Computed values

With rVV10, we obtain for La4Bi3Te [P2/c] (remark: doubtful: it includes the strain energy of another functional's geometry) an energy relative to the ordered I4/mmm structure of 1.423 meV atom⁻¹.

With WC, we obtain for the Zr-Pt-Al-Ga compound Zr<sub>3</sub>Pt<sub>3</sub>Al<sub>2</sub>Ga [Amm2] (remark: doubtful: it includes the strain energy of another functional's geometry) a formation energy of -1.0 eV atom⁻¹.